Simulation summary

| compound | case | method | remark | result |
|---|---|---|---|---|
| aminated monoclinic HfO2(001), with 3.8 bridging NH2 and 3.8 bridging OH per nm², after replacing 2.8 NH2 per nm² by Br | periodic surface cell, 1.05 nm² in area | r2SCAN+rVV10 | the starting surface has a lower form | Q_Bader (mean) of added Br bound to 1 Hf -0.68 e; average Br-Hf distance for added Br with 1 bonded Hf neighbors 2.644 Å |
| initially clean TiN(100) after O-for-N substitution at 8.4 nm⁻² | periodic surface cell, 0.71 nm² in area | r2SCAN+rVV10 | - | Q_Bader (mean) of added O bound to 5 Ti -1.46 e; average O-Ti distance for added O with 5 bonded Ti neighbors 2.176 Å |
| clean Al(111) surface after uptake of 4.8 N atoms/nm² | periodic surface cell, 0.83 nm² in area | r2SCAN+rVV10 | a rebuilt layer, which a real surface needn't reach | Q_Bader (mean) of added N bound to 3 Al -2.45 e; average N-Al distance for added N with 3 bonded Al neighbors 1.798 Å |
| a rearranged form of amorphous Si3N4 with F and NH, after replacing 2.6 N per nm² by 3 F each | 1.16 nm² cell | r2SCAN+rVV10 | a rebuilt layer, which a real surface needn't reach; one patch of a glass that a learned potential made | Q_Bader (mean) of added F bound to 1 Si -0.87 e; average F-Si distance for added F with 1 bonded Si neighbors 1.579 Å |
| α-cristobalite SiO2(101) with 4.9 single silanols per nm², after adsorbing 2.5 HF per nm² | 1.63 nm² cell | r2SCAN+rVV10 | - | Q_Bader (mean) of added F bound to 1 Si -0.87 e; average F-Si distance for added F with 1 bonded Si neighbors 1.581 Å |
| originally adsorbate-free (111) facet of bixbyite In2O3 after an uptake of 5.1 HCl per nm² | periodic surface cell, 1.78 nm² in area | r2SCAN+rVV10 | a rebuilt layer, which a real surface needn't reach | Q_Bader (mean) of added Cl bound to 2 In -0.63 e; average Cl-In distance for added Cl with 2 bonded In neighbors 2.627 Å |
| AlN(10-10), with one OH on each top Al and one H on each top N, after adsorbing 1.1 HF per nm² | periodic surface cell, 0.93 nm² in area | r2SCAN+rVV10 | a rebuilt layer, which a real surface needn't reach; the starting surface has a lower form | Q_Bader (mean) of added F bound to 1 Al -0.91 e; average F-Al distance for added F with 1 bonded Al neighbors 1.712 Å |
| Si(100)-p(2×2) + 5.1 HF/nm², adsorbed on the bare buckled-dimer surface | periodic surface cell, 1.18 nm² in area | r2SCAN+rVV10 | a rebuilt layer, which a real surface needn't reach | Q_Bader (mean) of added F bound to 1 Si -0.88 e; average F-Si distance for added F with 1 bonded Si neighbors 1.596 Å |
| (010) surface of β-Ga2O3, hydroxylated with 5.8 terminal and 5.8 bridging OH groups per nm², following adsorption of 4.4 HCl per nm² | periodic surface cell, 1.37 nm² in area | r2SCAN+rVV10 | - | Q_Bader (mean) of added Cl bound to 1 Ga -0.67 e; average Cl-Ga distance for added Cl with 1 bonded Ga neighbors 2.376 Å |
| Si0.5Ge0.5(100)-2×1 with one H per dimer atom, post-adsorption of 4.9 HF/nm² | periodic surface cell, 1.23 nm² in area | r2SCAN+rVV10 | a rebuilt layer, which a real surface needn't reach; one random arrangement of the alloy | Q_Bader (mean) of added H bound to 1 Si -0.66 e; average H-Si distance for added H with 1 bonded Si neighbors 1.487 Å |
| restructured pre-fluorinated rutile TiO2(110) carrying terminal and bridge-bonded F, following adsorption of 7.0 HF molecules per nm² | periodic surface cell, 1.15 nm² in area | r2SCAN+rVV10 | a rebuilt layer, which a real surface needn't reach; sensitive to the slab's thickness | Q_Bader (mean) of added H bound to 1 O 0.65 e; average H-O distance for added H with 1 bonded O neighbors 0.974 Å |
| clean Cu(100) surface after uptake of 23.7 H atoms/nm² | periodic surface cell, 1.01 nm² in area | r2SCAN+rVV10 | a rebuilt layer, which a real surface needn't reach | Q_Bader (mean) of added H bound to 3 Cu -0.31 e; average H-Cu distance for added H with 3 bonded Cu neighbors 1.714 Å |
| clean Mo(110) surface after uptake of 4.8 Br atoms/nm² | periodic surface cell, 0.84 nm² in area | r2SCAN+rVV10 | - | Q_Bader (mean) of added Br bound to 3 Mo -0.56 e; average Br-Mo distance for added Br with 3 bonded Mo neighbors 2.700 Å |
| hydroxylated wz-ZnO(0001) with a bridging OH density of 5.6 nm⁻², after 1.8 nm⁻² of the OH were replaced by Br | periodic surface cell, 1.08 nm² in area | r2SCAN+rVV10 | a rebuilt layer, which a real surface needn't reach; the polar slab has an unscreened field | Q_Bader (mean) of added Br bound to 2 Zn -0.64 e; average Br-Zn distance for added Br with 2 bonded Zn neighbors 2.622 Å |
| restructured a-Al2O3 with OH groups after adsorption of 1.8 HF molecules per nm² | periodic surface cell, 1.11 nm² in area | r2SCAN+rVV10 | a rebuilt layer, which a real surface needn't reach; one patch of a glass that a learned potential made | Q_Bader (mean) of added H bound to 1 O 0.61 e; average H-O distance for added H with 1 bonded O neighbors 0.966 Å |
| initially bare m-ZrO2(-111) at an oxygen replacement density of 10.5 nm⁻², with 2 F taking the place of each O | periodic surface cell, 1.33 nm² in area | r2SCAN+rVV10 | a rebuilt layer, which a real surface needn't reach | Q_Bader (mean) of added F bound to 2 Zr -0.74 e; average F-Zr distance for added F with 2 bonded Zr neighbors 2.130 Å |